Calculated properties

DFT-r2SCAN run on an α-In2Se3-type monolayer of Ga2Se2Te (Se-Ga-Se-Ga-Te from the bottom), the polar form is the one with its fourfold metal below, uniform polarization reversal at fixed lattice (remark: not checked against measurements; the polar form's well is very shallow, if it has one; the gap closes away from the polar form, so it's sensitive to the k-mesh) finished: polarization switching barrier starting from the polar form = 32.71 meV per 5-atom cell, energy barrier for back-switching from the reversed polarization = 14.04 meV per 5-atom cell
DFT (LDA) run on α-In₂Se₃-type monolayer GaInSe₃ (Se-Ga-Se-In-Se, bottom to top), the polar form is the one with its fourfold metal below, uniform polarization reversal at fixed lattice (remark: not checked against measurements) finished: polarization switching barrier starting from the polar form = 382.76 meV per 5-atom cell, energy barrier for back-switching from the reversed polarization = 25.09 meV per 5-atom cell
DFT (LDA) run on α-In₂Se₃-type monolayer In₂Se₂Te (Se-In-Se-In-Te, bottom to top), the polar form is the one with its fourfold metal below, uniform polarization reversal at fixed lattice (remark: not checked against measurements; rough, as the gap is nearly or fully closed; the gap closes away from the polar form, so it's sensitive to the k-mesh) finished: polarization switching barrier starting from the polar form = 66.73 meV per 5-atom cell, energy barrier for back-switching from the reversed polarization = 63.29 meV per 5-atom cell